Simulation summary

hydroxylated (001) surface of anatase TiO2 with 4.7 terminal OH groups per nm², surface Ti atom (bonded to 5 O, and to F of the adsorbate; 1.7 Å below the adsorbate-free surface's top heavy atom; one of 2 alike) beside intact adsorbed SiF4, coverage 0.78 per nm² by PBEsol ΔSCF on r2SCAN+rVV10 geometries (remark: its lab check passed, but had no case like this; the real surface's full reconstruction is left out; its calibration, in a metal, may not carry over; less sure for a transition metal in a compound) => Ti 2p3/2 binding energy (referenced to the vacuum level of the adsorbate-free surface, calibrated to one measured line) 463.15 eV